DFT results

r²SCAN+rVV10 predicts that the etch reaction Ru(s) + Hhfac(g) → Ru(hfac)(g) + 0.5 H2(g) of solid Ru (P63/mmc) (remark: another spin state is close in energy) has an overall reaction energy per atom removed of 4.85 eV.

RPBE//rev-vdW-DF2 gives the reaction Rh(CH2CHCH2)3(g) + 9 (CH3)2NNH2(g) → Rh(s) + 9 CH3NCH2(g) + 9 HCN(g) + 33/2 H2(g) (remark: this method missed its lab check, putting depositions too far uphill) an electronic reaction energy of 11.97 eV, a reaction free energy with each gas at 1 bar (200 °C) of -9.44 eV, a reaction free energy with each gas at 1 bar (300 °C) of -12.94 eV and a reaction free energy with each gas at 1 bar (400 °C) of -16.49 eV.